[ωB97M-V/SMD//B3LYP-D4] first intermediate in the aqueous cleavage of the Ti-N bond of TiF3-NHTi(OH)3 (a cluster model of the oxidised surface of a nitride of Ti) by H2O2 (keeping its O-O bond), 3 further explicit waters, etchant at 1 mol/L, a path on which the metal first binds the new group; at this point: with the bond whole and a new group other than water on the metal: Ti–N(leaving group) Wiberg bond index = 0.47, IAO atomic charge at the Ti centre = 1.61 e, IAO partial charge of the leaving nitrogen atom = -0.94 e
[ωB97M-V/SMD//B3LYP-D4] first intermediate in the aqueous cleavage of the Ti-N bond of TiF3-NHTi(OH)3 (a cluster model of the oxidised surface of a nitride of Ti) by HO2⁻ (keeping its O-O bond), 3 further explicit waters, etchant at 1 mol/L, a path on which the metal first binds the new group; at this point: with the bond whole and a new group other than water on the metal: Ti–N(leaving group) Wiberg bond index = 0.50, IAO atomic charge at the Ti centre = 1.60 e, IAO partial charge of the leaving nitrogen atom = -0.96 e